* Ir₃Co₄ (R3m), uniaxial strain ε = -2% along [11̄00]: hybrid DFT (HSE06) computed band gap 0.00 eV
* Nb₂AlN (P6₃/mmc), +2.4% biaxial strain parallel to (101̄0): WC computed band gap 0.00 eV